First-principles data

compound & symmetry & system & theory & remark & luminescence band width at 300 K for capture of an electron by the defect with charge 0 [eV] \\
\hline
RbBS$_{3}$ & P2$_{1}$/c, no. 14 & v$_{Rb}$ & r2SCAN with HSE06 band edges & further charges may be stable & 0.49 \\